Computed values

When tetragonal SnTa2 (#139) is calculated with HSE06, the ΔEf is -0.10 eV/atom. When orthorhombic CdAlHg6Ca8 (#65) is calculated with vdW-DF-C09 (remark: doubtful: it includes the strain energy of another functional's geometry), the ΔEf is -0.56 eV/atom. We ran RPA@PBEsol on tetragonal Ni3FeMn2 (#123) (remark: doubtful: it includes the strain energy of another functional's geometry) and found that its ΔEf is 0.02 eV/atom. We ran LDA on Sn2HfGeO6 (R3) (remark: doubtful: it includes the strain energy of another functional's geometry) and found that its ΔEf is -2.30 eV/atom. When tetragonal CuK5O2Te (#123) is calculated with PBEsol, the ΔEf is -1.10 eV/atom. We ran PBEsol on tetragonal GaNiSc2 (#123) and found that its ΔEf is -0.58 eV/atom. When Au5Zn (P-62m) is calculated with r²SCAN, the ΔEf is -0.07 eV/atom. When orthorhombic Ru2Ni3Co3 (#47) is calculated with PBEsol, the ΔEf is 0.12 eV/atom. We ran HSE06 on hexagonal AlScLa2O6 (#187) and found that its ΔEf is -3.06 eV/atom. When tetragonal CoLuGe3 (#107) is calculated with r²SCAN, the ΔEf is -0.39 eV/atom. We ran WC on tetragonal MnInGe (#129) (remark: doubtful: it includes the strain energy of another functional's geometry) and found that its ΔEf is 0.03 eV/atom. When cubic PtCoNb6 (#200) is calculated with HSE06 (remark: doubtful: it includes the strain energy of another functional's geometry), the ΔEf is -0.30 eV/atom. We ran PET-OMat-S (machine-learned potential) on tetragonal SnMg3Se4 (#121) and found that its ΔEf is -0.96 eV/atom. We ran r²SCAN on tetragonal PtCo4Fe5 (#123) (remark: doubtful: it includes the strain energy of another functional's geometry) and found that its ΔEf is -0.21 eV/atom. We ran AM05 on VAu6Ni (P4/mmm) (remark: doubtful: it includes the strain energy of another functional's geometry) and found that its ΔEf is 0.09 eV/atom. We ran RPA@PBEsol on cubic Cu4RuTa (#216) (remark: doubtful: it includes the strain energy of another functional's geometry) and found that its ΔEf is -0.02 eV/atom. We ran r2SCAN-L on monoclinic C6H6IP (#11) (remark: doubtful: it includes the strain energy of another functional's geometry) and found that its ΔEf is -0.04 eV/atom. We ran r²SCAN on orthorhombic TlLiO (#59) and found that its ΔEf is -1.36 eV/atom. We ran PBEsol on cubic PbIr7 (#225) and found that its ΔEf is 0.26 eV/atom. We ran HSE06 on tetragonal ZrTi3O8 (#111) (remark: doubtful: it includes the strain energy of another functional's geometry) and found that its ΔEf is -3.19 eV/atom. We ran LDA on orthorhombic Ag2SiTe3 (#44) (remark: doubtful: it includes the strain energy of another functional's geometry) and found that its ΔEf is 0.03 eV/atom. We ran r²SCAN on orthorhombic SnIn3Pd2Cu2 (#25) and found that its ΔEf is -0.21 eV/atom. When orthorhombic CuIrHf (#63) is calculated with HSE06, the ΔEf is -0.69 eV/atom. When ScAlTa2O8 (I-4) is calculated with r²SCAN, the ΔEf is -3.29 eV/atom. When NdOI (P4/nmm) is calculated with r2SCAN+D3(BJ), the ΔEf is -3.12 eV/atom. When Sn2ReS3Se3 (Cm) is calculated with r2SCAN+SOC (remark: doubtful: it includes the strain energy of another functional's geometry), the ΔEf is -0.16 eV/atom. We ran PBEsol on orthorhombic AlIn2BP4 (#38) and found that its ΔEf is -0.11 eV/atom. We ran r²SCAN on Sr2Zn3Cd5 (P-4m2) and found that its ΔEf is -0.25 eV/atom. We ran SevenNet-l3i5 (machine-learned potential) on monoclinic Ga3Al5Ru6 (#6) and found that its ΔEf is -0.47 eV/atom. When Cd2Pb3S3Se2 (R-3m) is calculated with PET-OMat-S (machine-learned potential), the ΔEf is -0.52 eV/atom. We ran vdW-DF-cx on CaSnS2 (P4/mmm) and found that its ΔEf is -1.54 eV/atom. When hexagonal ZnLaSi (#187) is calculated with MACE-MPA-0 (machine-learned potential), the ΔEf is -0.66 eV/atom.